First-principles data

* Zr3TiNi4Ge4 (P-43m): DFT-PBEsol K0 153 GPa